crystal	space group	case	functional	remark	calculated E$_{g}$ [eV]	observed
cubic Fe$_{3}$As (iron arsenide)	Pm$\bar{3}$n	-	HISS	-	0.00	-
orthorhombic MoAs$_{2}$ (molybdenum diarsenide)	Cmc2$_{1}$	P = 6 GPa	hybrid DFT (HSE06)	-	0.00	MoAs2 (C2/m) at ambient pressure: band gap 0 eV (a metal, no gap)
ZnNi2Br6	P-31m	on the lattice of CdNi2Br6	DD-r2SCANH	-	4.13	-
tetragonal BaCuPTe$_{4}$	I$\bar{4}$	-	TASK	-	0.60	-
cubic TiIrCu$_{4}$ intermetallic	F$\bar{4}$3m	-	DFT (LDA)	-	0.00	-
orthorhombic Rh$_{5}$Al$_{3}$ intermetallic	Cmmm	(010) in-plane biaxial strain of -1%	DFT (PBEsol)	-	0.00	-
monoclinic LiLu$_{2}$NbO$_{6}$ (lithium lutetium niobium oxide)	P2$_{1}$/c	fixed LiLa$_{2}$NbO$_{6}$ cell	DSH	-	6.50	-
monoclinic Ag$_{2}$Al$_{2}$S$_{3}$Te	C2	uniaxial strain ∥ [001]: -0.8%	SCAN	-	1.99	-
orthorhombic Hg$_{3}$ZnS$_{2}$Se$_{2}$	Cmm2	-	MS2	doubtful: the gap is so narrow that the bands may be crossed or inverted	0.03	-
Zr3Ti3Ga2	P-6m2	-	hybrid DFT (HSE06)	-	0.00	-
HfTa2VO8	C222	at 9 GPa	hybrid DFT (HSE06)	-	0.00	-
tetragonal Pb$_{2}$FeTaO$_{6}$ (lead iron tantalate)	P4/mmm	-	LDA+U	not the ground state	0.41	-
CoAg6	R-3m	-	OFR2	-	0.00	-
barium nickelate (BaNiO₃)	Pm3̄m	-	HSE12s	-	0.00	-
orthorhombic NiPtCuAl$_{3}$ intermetallic	Pmm2	-	hybrid DFT (HSE06)	-	0.00	-
rhombohedral Mg$_{2}$Cd$_{3}$Se$_{3}$Te$_{2}$	R3m	-	r2SCAN+D3(BJ)	-	0.86	-